{"formula": "subsurface interstitial C under the Rh(110) surface", "case": "1.6 C atoms/nm², most stable site up to 2.15 Å deep", "xc": "rev-vdW-DF2", "remark": "this method missed its lab check on pure metals", "absorption energy (C referenced to gas-phase CH4 − 2 H2, negative = exothermic) [eV]": 1.72, "energy relative to adsorbed C [eV]": 0.60}
{"formula": "orthorhombic Ru2Si3", "xc": "r²SCAN+rVV10//rev-vdW-DF2", "remark": "not checked against measurements", "ΔfG at T = 200 °C within the harmonic approximation [eV/atom]": -0.629, "ΔfG at T = 300 °C within the harmonic approximation [eV/atom]": -0.628, "ΔfG at T = 400 °C within the harmonic approximation [eV/atom]": -0.628}
{"formula": "bare amorphous InGaZnO4", "case": "C atom (in C4H10Ga; bonded to 2 H, C and Ga; C-C 1.53 Å, C-Ga 1.99 Å) of reacted GaEt3 (split into C4H10Ga (on O) and C2H5 (on Ga)), coverage 0.86 per nm²", "xc": "HSE06 ΔSCF on r²SCAN+rVV10 geometries", "remark": "not checked against measurements; one small patch, and a learned potential made the glass; other products may be lower", "core-level C 1s binding-energy shift (relative to C bonded to 2 H, C and Ga in gaseous GaEt3) [eV]": -0.15}
{"formula": "Ge-H bond oxidation by aqueous HO2⁻ (SiGe cluster model Ge(GeH3)2(SiH3)-H)", "case": "3 further explicit waters, etchant at 1 mol/L, one-step oxidation", "xc": "ωB97M-V/SMD//B3LYP-D4", "remark": "this method missed its lab check; probably too high, as this functional overestimates saddles with a long O-O bond", "transition-state free energy relative to infinitely separated reactants at 25 °C (Ge–O and H–O bonds form as Ge–H and O–O bonds break) [kJ/mol]": 126.3}
{"formula": "B-Ta2O5", "case": "Ga substituting for Ta", "xc": "DD-RSH-CAM", "(-1/0) level relative to the valence band maximum [eV]": 1.61, "(-1/0) level's depth below the conduction band minimum [eV]": 4.05, "(-2/-1) level relative to the valence band maximum [eV]": 2.20, "(-2/-1) level's depth below the conduction band minimum [eV]": 3.46}
{"formula": "gaseous RuS2", "case": "name: ruthenium disulfide", "xc": "ωB97M-V//ωB97X-D3(BJ)", "remark": "not checked against measurements; a ground state's spin is unsure", "VEA [eV]": 2.47, "AEA [eV]": 2.69, "vertical detachment energy (VDE) of the anion [eV]": 2.93}
{"formula": "HfO2 in the polar orthorhombic Pca2_1 phase", "case": "(111) film at +1% biaxial strain, single domain, axis 1 the long one and 3 along the polarization as counted from fluorite", "xc": "DFT-r2SCAN", "remark": "not checked against measurements", "stiffness coefficient C11 [GPa]": 350, "stiffness coefficient C22 [GPa]": 408, "stiffness coefficient C33 [GPa]": 403, "stiffness coefficient C23 [GPa]": 126, "stiffness coefficient C13 [GPa]": 95, "stiffness coefficient C12 [GPa]": 128}
{"formula": "gas-phase dissociative electron attachment e⁻ + ZnH(NMe2) → ZnH + NMe2⁻", "xc": "B2GP-PLYP-D3(BJ)//ωB97X-D3(BJ)", "remark": "not checked against measurements", "thermodynamic energy threshold E_thr at 0 K [eV]": 2.54}
{"formula": "SiH2Cl2 adsorbed on bare α-Al2O3(0001)", "case": "coverage 0.73 per nm², reacted: split into SiH2 (on O) and 2 × Cl (on Al), 2 Si-Cl bonds opened", "xc": "HSE06-D3//r²SCAN+rVV10", "remark": "not checked against measurements; other products may be lower", "adsorption energy with surface reaction, referenced to the gas-phase molecule (exothermic negative) [eV]": -3.34}
{"formula": "Sc/W co-substituted Hf0.5Zr0.5O2 (monoclinic, P21/c) with cation fractions of 6.25% and 3.12%, respectively", "case": "stress-free, one quasi-random Zr15Hf14Sc2WO64 cell", "xc": "r²SCAN+rVV10", "theoretical density [g/cc]": 7.775, "effective polar phonon wavenumber [1/cm]": 346}
{"formula": "gas-phase dissociative ionization e⁻ + Me2O → OCH3 + CH3⁺ + 2 e⁻", "case": "parent molecule: dimethyl ether", "xc": "B2GP-PLYP-D3(BJ)//ωB97X-D3(BJ)", "remark": "this method's mean absolute error is over its lab check's limit", "thermodynamic energy threshold E_thr at 0 K [eV]": 13.22}
{"formula": "Σ99 (771)[1-10] symmetric tilt grain boundary in fcc Ir", "xc": "DFT-r2SCAN", "d_min(Ir-Ir) [angstrom]": 2.40}
{"formula": "interstitial H near the a-Al2O3/a-InGaZn4O7 interface", "case": "2.2 Å into the amorphous InGaZn4O7 from interface 1, bonded to 1 O at charge +1, bonded to 2 Ga at charge -1", "xc": "DFT-HSE06", "remark": "one site in one model; a metastable level; the glass itself may hold the carrier; this method missed its lab check; includes rebonding", "vertical transition level relative to the a-InGaZn4O7 valence band maximum, q = -1 → 0 [eV]": 0.00, "E_rel (q: -1 → 0, after the vertical transition) [eV]": 1.59, "configuration coordinate displacement ΔQ for the 0/-1 transition [amu^½ Å]": 9.3}
{"formula": "Al-incorporated HfO2/SiO2 on Si(001)", "case": "model's 3 O atoms bonded to three Hf and one Al in the amorphous HfO2 in a stack", "xc": "PBEsol on HSE06 geometries", "remark": "atoms' shifts narrowly missed their lab check; one small model of the interface; includes this model's interface dipole", "average initial-state O 1s core-level shift relative to the mean binding energy inside the amorphous SiO2 on the top surface of the channel [eV]": 0.41, "lowest initial-state O 1s binding energy relative to its average within the amorphous SiO2 film on the top face of the channel [eV]": 0.29, "maximum initial-state contribution to the O 1s chemical shift with respect to the interior average of the amorphous SiO2 on the channel's upper surface [eV]": 0.53}
{"formula": "CNH* → CN* + H* on the Si-terminated tetragonal WSi2(112) surface", "xc": "harmonic transition-state theory on RPBE//rev-vdW-DF2", "log10 of the site-normalized backward rate constant in s⁻¹ at unit coverages, 300 °C": -0.5}
{"formula": "oxygen vacancy with 2 incorporated fluorine atoms near the interface of amorphous HfO2 on amorphous In3GaZn2O8", "case": "0.0 Å into the amorphous HfO2 from interface 2", "xc": "HISS", "remark": "one site in one model; includes a wider rearrangement of the stack; a lower structure may be missing; not checked against measurements", "total detachment energy of 2 F to free atoms at unchanged charge state +2 [eV]": 5.18, "−ΔE for the capture of 2 free F atoms, EF at the VBM of a-In3GaZn2O8 [eV]": 5.18, "binding energy of 2 F relative to free atoms (positive = bound), with the Fermi level at midgap of amorphous In3GaZn2O8 [eV]": 6.36, "total detachment energy of 2 F to free atoms, Fermi level at the conduction band edge of amorphous In3GaZn2O8 [eV]": 9.55}